amorphous SiO<sub>2</sub> surface with an OH density of 4.1 nm⁻², tricarbonyl(trimethylenemethane)ruthenium adsorbed on a full inhibitor layer of trimethoxy(phenyl)silane (bound by SiPh(OMe)3 + H* → SiC8H11O2* + CH4O; 2.1 per nm²), less one molecule per cell,, slab cell with a surface area of 1.45 nm² by transition-state theory on rev-vdW-DF2//r²SCAN+rVV10 (remark: not checked against measurements; one patch of a glass that a learned potential made; the reference layer relaxed to a lower form; the slab has a lower form; with estimated vibrations) -> Arrhenius activation energy of molecular desorption at 250 °C 0.57 eV, 150 °C rate constant for desorption as the intact molecule, as log10(k/s⁻¹) 10.7, 250 °C rate constant for desorption as the intact molecule, as log10(k/s⁻¹) 12.1, 350 °C rate constant for desorption as the intact molecule, as log10(k/s⁻¹) 12.9
amorphous Si<sub>3</sub>N<sub>4</sub> with 4.3×10¹⁴ cm⁻² NH<sub>2</sub> and 4.3×10¹⁴ cm⁻² NH, RuO4 adsorbed on a full inhibitor layer of butanal (bound by butanal → C4H8O*; 0.9 per nm²), slab cell with a surface area of 1.16 nm² by transition-state theory on rev-vdW-DF2//r²SCAN+rVV10 (remark: not checked against measurements; one patch of a glass that a learned potential made; the slab has a lower form; with estimated vibrations) -> Arrhenius activation energy of molecular desorption at 250 °C 0.50 eV, 150 °C rate constant for desorption as the intact molecule, as log10(k/s⁻¹) 9.4, 250 °C rate constant for desorption as the intact molecule, as log10(k/s⁻¹) 10.5, 350 °C rate constant for desorption as the intact molecule, as log10(k/s⁻¹) 11.3
bare (110) face of tungsten, MoCl5 adsorbed on a full inhibitor layer of butylphosphonic acid (bound by BuPO3H2 → PC4H10O3* + ½ H2; 5.4 per nm²), slab cell with a surface area of 1.48 nm² by transition-state theory on optB88-vdW//r²SCAN+rVV10 (remark: not checked against measurements; each molecule is taken to wait as the bound ion; the adsorbed precursor is ionized, so this holds only at about one per cell; with estimated vibrations) -> Arrhenius activation energy of molecular desorption at 400 °C 1.82 eV, 250 °C rate constant for desorption as the intact molecule, as log10(k/s⁻¹) -0.7, 400 °C rate constant for desorption as the intact molecule, as log10(k/s⁻¹) 3.2, 550 °C rate constant for desorption as the intact molecule, as log10(k/s⁻¹) 5.7